compound; system; theory; In–C distance to the 4 nearest C neighbors [angstrom]; harmonic indium–carbon stretch constant for the 4 closest carbon atoms [eV/Å²]
zinc blende SiC; In substituting for Si, charge -1; DFT (r2SCAN); 2.12; 10.5